Computed values

PtPdS4 [P21/c]
functional: PBEsol+DMFT
calculated electronic band gap: 0.26 eV

As4Se5 [P21/m], at 1.5 GPa
functional: r²SCAN50
calculated electronic band gap: 3.77 eV

hexagonal ZrPtGa [P6_3/mmc], -0.75% uniaxial strain along [11-20]
functional: LDA
average volume per atom: 16.4 Å³/atom

triclinic Pt5Sn [P-1]
functional: r2SCAN
electronic density of states near the Fermi level (within about 0.4 eV): 0.748 states/eV per atom